ordered KCl$_{0.5}$Br$_{0.5}$ [R$\bar{3}$m, No. 166], substitutional Se impurity at the Cl site, substitution level 1/7
functional: HSE06+D3(BJ)
computed largest energy gap near the Fermi level: 2.845 eV
computed highest occupied to lowest unoccupied eigenvalue gap: 1.771 eV
cell spin magnetic moment: 1 Bohr magnetons
maximum local spin moment: 0.521 Bohr magnetons

low quartz (SiO$_{2}$), (0001) face, 11.0 Å thick film
functional: HSE06@PBE
computed band gap: 5.54 eV
experimental value: bulk SiO2 (quartz, P3121): band gap = 9.3 eV (single crystal, 298 K, indirect)